crystal, case, method, remark, migration energy of the F–vacancy pair on Cu sites along [-101] [eV], migration energy of the F–vacancy pair on Cu sites along [1-21] [eV], interstitial F migration energy along [-101] [eV], interstitial F migration energy along [1-21] [eV]
F diffusion along the coincidence interface of Cu(111) with β-Si3N4(0001), "matched at 9:1 surface cells, rotated by 0°, Si3N4 strained by -0.3% and -0.3%", RPBE, the same calculation in r2SCAN missed its lab check; an idealized interface, 2.35, 2.35, 2.16, 2.16